Computed values

r2SCAN+rVV10 run on Ba2NiZrS5 (Cmc21) finished: one-dimensional r.m.s. amplitude of vibration of barium atoms at 298 K = 0.106 angstrom, one-dimensional r.m.s. amplitude of vibration of nickel atoms at 298 K = 0.114 angstrom, one-dimensional r.m.s. amplitude of vibration of zirconium atoms at 298 K = 0.101 angstrom, one-dimensional r.m.s. amplitude of vibration of sulfur atoms at 298 K = 0.106 angstrom
DFT-r2SCAN run on Sr4RuO6 (R-3c) finished: one-dimensional r.m.s. amplitude of vibration of strontium atoms at 298 K = 0.079 angstrom, one-dimensional r.m.s. amplitude of vibration of ruthenium atoms at 298 K = 0.058 angstrom, one-dimensional r.m.s. amplitude of vibration of oxygen atoms at 298 K = 0.085 angstrom
DFT-r2SCAN run on P3-type NaVS2 finished: one-dimensional r.m.s. amplitude of vibration of sodium atoms at 298 K = 0.123 angstrom, one-dimensional r.m.s. amplitude of vibration of vanadium atoms at 298 K = 0.091 angstrom, one-dimensional r.m.s. amplitude of vibration of sulfur atoms at 298 K = 0.088 angstrom
DFT-r2SCAN run on BiAlTeO6 (P-31c) finished: one-dimensional r.m.s. amplitude of vibration of bismuth atoms at 298 K = 0.076 angstrom, one-dimensional r.m.s. amplitude of vibration of aluminum atoms at 298 K = 0.066 angstrom, one-dimensional r.m.s. amplitude of vibration of tellurium atoms at 298 K = 0.056 angstrom, one-dimensional r.m.s. amplitude of vibration of oxygen atoms at 298 K = 0.079 angstrom
DFT-r2SCAN run on Cs2ZnH4 (Pnma) finished: one-dimensional r.m.s. amplitude of vibration of cesium atoms at 298 K = 0.165 angstrom, one-dimensional r.m.s. amplitude of vibration of zinc atoms at 298 K = 0.145 angstrom, one-dimensional r.m.s. amplitude of vibration of hydrogen atoms at 298 K = 0.221 angstrom
DFT-r2SCAN run on PrCuS2 (P2_1/c) finished: one-dimensional r.m.s. amplitude of vibration of praseodymium atoms at 298 K = 0.083 angstrom, one-dimensional r.m.s. amplitude of vibration of copper atoms at 298 K = 0.128 angstrom, one-dimensional r.m.s. amplitude of vibration of sulfur atoms at 298 K = 0.086 angstrom
r2SCAN+rVV10 run on Ba2SrS3 (P-3m1) finished: one-dimensional r.m.s. amplitude of vibration of barium atoms at 298 K = 0.097 angstrom, one-dimensional r.m.s. amplitude of vibration of strontium atoms at 298 K = 0.097 angstrom, one-dimensional r.m.s. amplitude of vibration of sulfur atoms at 298 K = 0.101 angstrom
DFT-r2SCAN run on La2ScSbO7 (Imma) finished: one-dimensional r.m.s. amplitude of vibration of lanthanum atoms at 298 K = 0.075 angstrom, one-dimensional r.m.s. amplitude of vibration of scandium atoms at 298 K = 0.065 angstrom, one-dimensional r.m.s. amplitude of vibration of antimony atoms at 298 K = 0.052 angstrom, one-dimensional r.m.s. amplitude of vibration of oxygen atoms at 298 K = 0.078 angstrom
r2SCAN+rVV10 run on Ag5In2Cl12 (C2/m) finished: one-dimensional r.m.s. amplitude of vibration of silver atoms at 298 K = 0.192 angstrom, one-dimensional r.m.s. amplitude of vibration of indium atoms at 298 K = 0.145 angstrom, one-dimensional r.m.s. amplitude of vibration of chlorine atoms at 298 K = 0.167 angstrom
DFT-r2SCAN run on LiZnPO4 (Pna21) finished: one-dimensional r.m.s. amplitude of vibration of lithium atoms at 298 K = 0.111 angstrom, one-dimensional r.m.s. amplitude of vibration of zinc atoms at 298 K = 0.092 angstrom, one-dimensional r.m.s. amplitude of vibration of phosphorus atoms at 298 K = 0.078 angstrom, one-dimensional r.m.s. amplitude of vibration of oxygen atoms at 298 K = 0.099 angstrom
DFT-r2SCAN run on α-spodumene (LiAlSi2O6) finished: one-dimensional r.m.s. amplitude of vibration of lithium atoms at 298 K = 0.133 angstrom, one-dimensional r.m.s. amplitude of vibration of aluminum atoms at 298 K = 0.062 angstrom, one-dimensional r.m.s. amplitude of vibration of silicon atoms at 298 K = 0.059 angstrom, one-dimensional r.m.s. amplitude of vibration of oxygen atoms at 298 K = 0.080 angstrom
DFT-r2SCAN run on sphene (CaTiSiO5) (C2/c) finished: one-dimensional r.m.s. amplitude of vibration of calcium atoms at 298 K = 0.106 angstrom, one-dimensional r.m.s. amplitude of vibration of titanium atoms at 298 K = 0.072 angstrom, one-dimensional r.m.s. amplitude of vibration of silicon atoms at 298 K = 0.060 angstrom, one-dimensional r.m.s. amplitude of vibration of oxygen atoms at 298 K = 0.080 angstrom
DFT-r2SCAN run on SrAu2 (Imma) finished: one-dimensional r.m.s. amplitude of vibration of strontium atoms at 298 K = 0.112 angstrom, one-dimensional r.m.s. amplitude of vibration of gold atoms at 298 K = 0.124 angstrom
DFT-r2SCAN run on SrGaF5 (C2/c) finished: one-dimensional r.m.s. amplitude of vibration of strontium atoms at 298 K = 0.093 angstrom, one-dimensional r.m.s. amplitude of vibration of gallium atoms at 298 K = 0.086 angstrom, one-dimensional r.m.s. amplitude of vibration of fluorine atoms at 298 K = 0.160 angstrom
r2SCAN+rVV10 run on 1T-CrSe2 finished: one-dimensional r.m.s. amplitude of vibration of chromium atoms at 298 K = 0.114 angstrom, one-dimensional r.m.s. amplitude of vibration of selenium atoms at 298 K = 0.105 angstrom
DFT-r2SCAN run on Gd3MgAlS7 (P6_3) finished: one-dimensional r.m.s. amplitude of vibration of gadolinium atoms at 298 K = 0.090 angstrom, one-dimensional r.m.s. amplitude of vibration of magnesium atoms at 298 K = 0.089 angstrom, one-dimensional r.m.s. amplitude of vibration of aluminum atoms at 298 K = 0.087 angstrom, one-dimensional r.m.s. amplitude of vibration of sulfur atoms at 298 K = 0.088 angstrom
DFT-r2SCAN run on Cr2N (P-31m) finished: one-dimensional r.m.s. amplitude of vibration of chromium atoms at 298 K = 0.060 angstrom, one-dimensional r.m.s. amplitude of vibration of nitrogen atoms at 298 K = 0.064 angstrom
DFT-r2SCAN run on Bi2MgZrO6 (R3) finished: one-dimensional r.m.s. amplitude of vibration of bismuth atoms at 298 K = 0.091 angstrom, one-dimensional r.m.s. amplitude of vibration of magnesium atoms at 298 K = 0.084 angstrom, one-dimensional r.m.s. amplitude of vibration of zirconium atoms at 298 K = 0.079 angstrom, one-dimensional r.m.s. amplitude of vibration of oxygen atoms at 298 K = 0.097 angstrom
r2SCAN+rVV10 run on KAuSe2 (P4/mbm) finished: one-dimensional r.m.s. amplitude of vibration of potassium atoms at 298 K = 0.150 angstrom, one-dimensional r.m.s. amplitude of vibration of gold atoms at 298 K = 0.112 angstrom, one-dimensional r.m.s. amplitude of vibration of selenium atoms at 298 K = 0.121 angstrom
DFT-r2SCAN run on MgAl2S4 (Pnma) finished: one-dimensional r.m.s. amplitude of vibration of magnesium atoms at 298 K = 0.099 angstrom, one-dimensional r.m.s. amplitude of vibration of aluminum atoms at 298 K = 0.088 angstrom, one-dimensional r.m.s. amplitude of vibration of sulfur atoms at 298 K = 0.084 angstrom
DFT-r2SCAN run on MnInHfS3 (Cmcm) finished: one-dimensional r.m.s. amplitude of vibration of manganese atoms at 298 K = 0.116 angstrom, one-dimensional r.m.s. amplitude of vibration of indium atoms at 298 K = 0.180 angstrom, one-dimensional r.m.s. amplitude of vibration of hafnium atoms at 298 K = 0.091 angstrom, one-dimensional r.m.s. amplitude of vibration of sulfur atoms at 298 K = 0.095 angstrom
r2SCAN+rVV10 run on Sr6Te3Se2S (C2/m) finished: one-dimensional r.m.s. amplitude of vibration of strontium atoms at 298 K = 0.102 angstrom, one-dimensional r.m.s. amplitude of vibration of tellurium atoms at 298 K = 0.099 angstrom, one-dimensional r.m.s. amplitude of vibration of selenium atoms at 298 K = 0.098 angstrom, one-dimensional r.m.s. amplitude of vibration of sulfur atoms at 298 K = 0.102 angstrom
r2SCAN+rVV10 run on Ca2As (I4/mmm) finished: one-dimensional r.m.s. amplitude of vibration of calcium atoms at 298 K = 0.112 angstrom, one-dimensional r.m.s. amplitude of vibration of arsenic atoms at 298 K = 0.096 angstrom
DFT-r2SCAN run on CuMgRhF6 (P42nm) finished: one-dimensional r.m.s. amplitude of vibration of copper atoms at 298 K = 0.105 angstrom, one-dimensional r.m.s. amplitude of vibration of magnesium atoms at 298 K = 0.089 angstrom, one-dimensional r.m.s. amplitude of vibration of rhodium atoms at 298 K = 0.076 angstrom, one-dimensional r.m.s. amplitude of vibration of fluorine atoms at 298 K = 0.113 angstrom
DFT-r2SCAN run on ZnPtTeO6 (P-31c) finished: one-dimensional r.m.s. amplitude of vibration of zinc atoms at 298 K = 0.085 angstrom, one-dimensional r.m.s. amplitude of vibration of platinum atoms at 298 K = 0.054 angstrom, one-dimensional r.m.s. amplitude of vibration of tellurium atoms at 298 K = 0.056 angstrom, one-dimensional r.m.s. amplitude of vibration of oxygen atoms at 298 K = 0.074 angstrom
DFT-r2SCAN run on BaCoOS (Cmcm) finished: one-dimensional r.m.s. amplitude of vibration of barium atoms at 298 K = 0.092 angstrom, one-dimensional r.m.s. amplitude of vibration of cobalt atoms at 298 K = 0.085 angstrom, one-dimensional r.m.s. amplitude of vibration of oxygen atoms at 298 K = 0.112 angstrom, one-dimensional r.m.s. amplitude of vibration of sulfur atoms at 298 K = 0.091 angstrom
DFT-r2SCAN run on BaBiO(BO3) (Pnma) finished: one-dimensional r.m.s. amplitude of vibration of barium atoms at 298 K = 0.093 angstrom, one-dimensional r.m.s. amplitude of vibration of bismuth atoms at 298 K = 0.091 angstrom, one-dimensional r.m.s. amplitude of vibration of boron atoms at 298 K = 0.093 angstrom, one-dimensional r.m.s. amplitude of vibration of oxygen atoms at 298 K = 0.108 angstrom
r2SCAN+U run on CoCrO4 (Cmcm) finished: one-dimensional r.m.s. amplitude of vibration of cobalt atoms at 298 K = 0.078 angstrom, one-dimensional r.m.s. amplitude of vibration of chromium atoms at 298 K = 0.071 angstrom, one-dimensional r.m.s. amplitude of vibration of oxygen atoms at 298 K = 0.093 angstrom
DFT-r2SCAN run on BaSn(PO4)2 (P-3) finished: one-dimensional r.m.s. amplitude of vibration of barium atoms at 298 K = 0.100 angstrom, one-dimensional r.m.s. amplitude of vibration of tin atoms at 298 K = 0.069 angstrom, one-dimensional r.m.s. amplitude of vibration of phosphorus atoms at 298 K = 0.072 angstrom, one-dimensional r.m.s. amplitude of vibration of oxygen atoms at 298 K = 0.101 angstrom
r2SCAN+rVV10 run on AgScTe2 (P-42_1m) finished: one-dimensional r.m.s. amplitude of vibration of silver atoms at 298 K = 0.149 angstrom, one-dimensional r.m.s. amplitude of vibration of scandium atoms at 298 K = 0.110 angstrom, one-dimensional r.m.s. amplitude of vibration of tellurium atoms at 298 K = 0.106 angstrom
DFT-r2SCAN run on Nb2F5 (Im-3m) finished: one-dimensional r.m.s. amplitude of vibration of niobium atoms at 298 K = 0.075 angstrom, one-dimensional r.m.s. amplitude of vibration of fluorine atoms at 298 K = 0.109 angstrom
DFT-r2SCAN run on α-ThC2 (C2/c) finished: one-dimensional r.m.s. amplitude of vibration of thorium atoms at 298 K = 0.069 angstrom, one-dimensional r.m.s. amplitude of vibration of carbon atoms at 298 K = 0.082 angstrom